Calculated properties

LaHO2 (P21/m); DFT-PBEsol; average nearest-neighbor distance at the 7-coordinate La site: 2.478 Å